r2SCAN run on AlGaB2N4 (space group Amm2), +2% uniaxial strain along [001] finished: directional harmonic mean hole mass ⟨1/m_h*⟩⁻¹ = 0.618 m0, total energy per atom referenced to zero strain = 4.421 meV/atom, axial stress under uniaxial loading (tensile positive) = 8.880 GPa
r2SCAN+D3(BJ)-ATM run on ScNbO4 (space group P-4m2) finished: lowest optical phonon frequency at Γ (imaginary shown as negative) = -149.8 cm-1